Calculations on the reaction O-H* + AlH3(NMe3) → O-AlH2(NMe3)* + H2 (first ligand exchange) on (101)-oriented alpha-cristobalite SiO2 with a silanol number of 4.9 OH/nm2 (all single silanols) (periodic cell with a 1.63 nm² cross section) with transition-state theory on HSE06-D3(BJ)//r2SCAN+rVV10 with a ωB97M-V cluster correction (remark: r2SCAN+rVV10 missed its lab check on barriers; this method's largest rise lies between other states) yield a lg(r/s⁻¹) per vacant site for reaction from the gas phase at 100 °C and 1 Torr of 4.3, a lg(r/s⁻¹) per vacant site for reaction from the gas phase at 200 °C and 1 Torr of 3.4, a lg(r/s⁻¹) per vacant site for reaction from the gas phase at 300 °C and 1 Torr of 2.9, a lg(r/s⁻¹) per vacant site for reaction from the gas phase at 400 °C and 1 Torr of 2.5, a log10 of the rate constant (s⁻¹) for reaction from the adsorbed state at 100 °C of 6.6 and a log10 of the rate constant (s⁻¹) for reaction from the adsorbed state at 200 °C of 7.7.
Calculations on the reaction Si3H8(g) → Si3H7* + H* (dissociative adsorption) at the two atoms of one dimer (bare Si and bare Si) on otherwise chlorine-terminated Si(001)-2×1 surface (periodic cell with a 2.36 nm² cross section) with transition-state theory on HSE06-D3(BJ)//r2SCAN+rVV10 with a ωB97M-V cluster correction (remark: r2SCAN+rVV10 missed its lab check on barriers) yield a lg(r/s⁻¹) per vacant site for reaction from the gas phase at 400 °C and 1 Torr of 3.2, a lg(r/s⁻¹) per vacant site for reaction from the gas phase at 600 °C and 1 Torr of 2.5, a lg(r/s⁻¹) per vacant site for reaction from the gas phase at 800 °C and 1 Torr of 2.2, a lg(r/s⁻¹) per vacant site for reaction from the gas phase at 1000 °C and 1 Torr of 2.0, a log10 of the rate constant (s⁻¹) for reaction from the adsorbed state at 400 °C of 9.6 and a log10 of the rate constant (s⁻¹) for reaction from the adsorbed state at 600 °C of 10.2.
Calculations on the etch step (*Ge)GeHCl2 + H2O(g) → *GeH + GeHCl2(OH)(g) (H2O breaking the last Ge-Ge back bond) on Ge(111) with a monolayer of H (one on each outermost Ge atom) (periodic slab with a lateral area of 1.25 nm²) with transition-state theory on r2SCAN+rVV10 (remark: this method missed its lab check on barriers) yield a log10 of the rate of passage through the TS in s⁻¹ per free site from the gas-phase reactant at 1 Torr and 25 °C of -24.8, a log10 of the rate of passage through the TS in s⁻¹ per free site from the gas-phase reactant at 1 Torr and 250 °C of -13.3, a log10 of the rate of passage through the TS in s⁻¹ per free site from the gas-phase reactant at 1 Torr and 600 °C of -7.1, a log10 of the rate constant in s⁻¹ for reaction from the adsorbed state at 25 °C of -20.0, a log10 of the rate constant in s⁻¹ for reaction from the adsorbed state at 250 °C of -7.0 and a log10 of the rate constant in s⁻¹ for reaction from the adsorbed state at 600 °C of -0.2.
Calculations on the etch step (*N)SiCl3 + HF(g) → *NH + SiCl3F(g) (HF breaking the last Si-N back bond; once the site has reacted with 2 HCl) on β-Si3N4(0001) with 6.0 Cl and 6.0 NH per nm² (1.50 nm² cell) with transition-state theory on HSE06-D3(BJ)//r2SCAN+rVV10 (remark: r2SCAN+rVV10 missed its lab check on barriers; a higher saddle may lie on the way; includes the strain of a crowded layer) yield a log10 of the rate of passage through the TS in s⁻¹ per free site from the gas-phase reactant at 1 Torr and 25 °C of -9.1, a log10 of the rate of passage through the TS in s⁻¹ per free site from the gas-phase reactant at 1 Torr and 250 °C of -4.2, a log10 of the rate of passage through the TS in s⁻¹ per free site from the gas-phase reactant at 1 Torr and 600 °C of -1.6, a log10 of the rate constant in s⁻¹ for reaction from the adsorbed state at 25 °C of -2.1 and a log10 of the rate constant in s⁻¹ for reaction from the adsorbed state at 250 °C of 3.9.
With transition-state theory on RPBE//r2SCAN+rVV10, we obtain for the reaction AsH3(g) + CH3* → AsH2* + CH4(g) (exchange with a surface group; the molecule's H atom bonds to the surface group's C atom, and the rest of the molecule stays on the surface) at a surface In atom on otherwise clean InP(110) (a neighbouring P bears H, 1.47 nm² cell) (remark: not checked against measurements) a log rate (base 10, s⁻¹ per free site) with the gas at 1 Torr as the initial state, at 400 °C of -5.2, a log rate (base 10, s⁻¹ per free site) with the gas at 1 Torr as the initial state, at 550 °C of -3.9 and a log rate (base 10, s⁻¹ per free site) with the gas at 1 Torr as the initial state, at 700 °C of -3.0.
With transition-state theory on RPBE//r2SCAN+rVV10, we obtain for the reaction O-InCl2* + H2O → O-InCl(OH)* + HCl (co-reactant's ligand exchange; following O-H* + InCl3 → O-InCl2* + HCl; the grafted In is bonded to one O and one OH of the surface) on OH-covered bixbyite In2O3(111), bridging OH site density 3.4 per nm² (1.78 nm² slab cell) (remark: r2SCAN+rVV10 missed its lab check on barriers; a higher saddle may lie on the way; the products lie above the transition state; the saddle may be that of another motion) a log rate (base 10, s⁻¹ per free site) with the gas at 1 Torr as the initial state, at 200 °C of -4.6, a log rate (base 10, s⁻¹ per free site) with the gas at 1 Torr as the initial state, at 300 °C of -3.1, a log rate (base 10, s⁻¹ per free site) with the gas at 1 Torr as the initial state, at 400 °C of -2.1, a log10 of the rate constant in s⁻¹ from the adsorbed state at 100 °C of -2.0, a log10 of the rate constant in s⁻¹ from the adsorbed state at 200 °C of 1.5 and a log10 of the rate constant in s⁻¹ from the adsorbed state at 300 °C of 3.8.
Calculations on the etch step CF3I(g) → CF3 (on 1 O) + I (on 2 Hf), with the surface's O-Hf and Hf-O formed, and O-Hf and Hf-O parted (CF3I breaking its C-I bond) on bare monoclinic HfO2(001) (1.06 nm² cell) with transition-state theory on RPBE//r2SCAN+rVV10 (remark: not checked against measurements; the surface is metastable, as it has a lower form) yield a lg(r/s⁻¹) per free surface site at 25 °C, starting from the gas at a pressure of 1 Torr of -35.0, a lg(r/s⁻¹) per free surface site at 250 °C, starting from the gas at a pressure of 1 Torr of -19.6 and a lg(r/s⁻¹) per free surface site at 600 °C, starting from the gas at a pressure of 1 Torr of -11.2.
With transition-state theory on r2SCAN+rVV10, we obtain for the etch step H2O2(g) → H2O (near the surface, with no covalent bond to it) + O (on a further Si and a further Si), with the surface's Si-Si parted (the first reaction of H2O2 near the Si-Ge back bond of (*Ge)2(*GeH)SiH) on Si0.5Ge0.5(100)-(2×1), with one H on each dimer atom (near the site: one Ge that starts bonded to Si at 2.39, Si at 2.40, Si at 2.44 and Ge at 2.45 Å, 1.22 nm² cell) (remark: this method missed its lab check on barriers; another bond may react more easily; one random arrangement of the alloy) a log10 of the rate of passage through the TS in s⁻¹ per free site from the gas-phase reactant at 1 Torr and 25 °C of -4.8, a log10 of the rate of passage through the TS in s⁻¹ per free site from the gas-phase reactant at 1 Torr and 250 °C of -1.9, a log10 of the rate of passage through the TS in s⁻¹ per free site from the gas-phase reactant at 1 Torr and 600 °C of -0.1, a log10 of the rate constant in s⁻¹ for reaction from the adsorbed state at 25 °C of 0.3, a log10 of the rate constant in s⁻¹ for reaction from the adsorbed state at 250 °C of 5.1 and a log10 of the rate constant in s⁻¹ for reaction from the adsorbed state at 600 °C of 7.7.
Calculations on the etch step (*C)2(*CH)CH + NF2(g) → (*C)2(*CH)C• + NHF2(g) (NF2• taking H) on mono-H-terminated diamond(100)-(2×1) with one H per dimer atom (periodic slab with a lateral area of 1.01 nm²) with transition-state theory on rev-vdW-DF2//r2SCAN+rVV10 (remark: r2SCAN+rVV10 missed its lab check on barriers; semilocal DFT tends to lower or remove radicals' barriers; the products lie above the transition state) yield a log10 of the rate of passage through the TS in s⁻¹ per free site from the gas-phase reactant at 1 Torr and 25 °C of -10.3, a log10 of the rate of passage through the TS in s⁻¹ per free site from the gas-phase reactant at 1 Torr and 250 °C of -4.9, a log10 of the rate of passage through the TS in s⁻¹ per free site from the gas-phase reactant at 1 Torr and 600 °C of -1.8 and a log10 of the rate constant in s⁻¹ for reaction from the adsorbed state at 25 °C of -2.0.
With transition-state theory on r2SCAN+rVV10, we obtain for the reaction N2H4(g) → NH2* + NH2* (dissociative adsorption; NH2 goes to the N atom and NH2 to the In atom) at two top atoms that face each other across a trough (bare In and bare N) on clean (10-10)-oriented InN surface (1.61 nm² slab cell) (remark: this method missed its lab check on barriers; a barrierless path may exist) a log rate (base 10, s⁻¹ per free site) with the gas at 1 Torr as the initial state, at 550 °C of 1.7, a log rate (base 10, s⁻¹ per free site) with the gas at 1 Torr as the initial state, at 700 °C of 1.9, a log10 of the rate constant in s⁻¹ from the adsorbed state at 400 °C of -0.2, a log10 of the rate constant in s⁻¹ from the adsorbed state at 550 °C of 2.5 and a log10 of the rate constant in s⁻¹ from the adsorbed state at 700 °C of 4.4.
Calculations on the ligand transfer F* + SiCl4 → Cl* + SiFCl3, which hands Cl to the added Zr atom (originally bonded to 6 F; already with 1 Cl in place of as many F) on β-ZrF4(100) with one added ZrF4 unit (1.54 nm² cell) with transition-state theory on r2SCAN+rVV10 (remark: this method missed its lab check on barriers) yield a lg(r/s⁻¹) per free surface site at 150 °C, starting from the gas at a pressure of 1 Torr of -2.5, a lg(r/s⁻¹) per free surface site at 250 °C, starting from the gas at a pressure of 1 Torr of -2.0, a lg(r/s⁻¹) per free surface site at 350 °C, starting from the gas at a pressure of 1 Torr of -1.7, a log10 of the rate constant (s⁻¹) from the adsorbed state at 150 °C of 2.5, a log10 of the rate constant (s⁻¹) from the adsorbed state at 250 °C of 4.2 and a log10 of the rate constant (s⁻¹) from the adsorbed state at 350 °C of 5.3.